{"formula": "RuCp2 adsorbed on Ru(10-15) precovered with 11.8 H per nm²", "case": "simulation cell of 1.69 nm² in the surface plane", "xc": "RPBE//rev-vdW-DF2", "remark": "the same calculation in rev-vdW-DF2 missed its lab check on clean surfaces; an adsorbate's ring lies on the surface, and has nearly left its metal; an adsorbed state may be short-lived; it binds differently on the clean surface", "change in adsorbate binding energy from the clean surface (positive = weakened, negative = strengthened) [eV]": 1.23}
{"formula": "Rh(acac)(cod) adsorbed on Rh(111) precovered with 15.9 Zn per nm²", "case": "1.57 nm² cell, acac: acetylacetonate, cod: 1,5-cyclooctadiene", "xc": "rev-vdW-DF2", "remark": "this method missed its lab check on clean surfaces; it binds differently on the clean surface", "change in adsorbate binding energy from the clean surface (positive = weakened, negative = strengthened) [eV]": 1.86}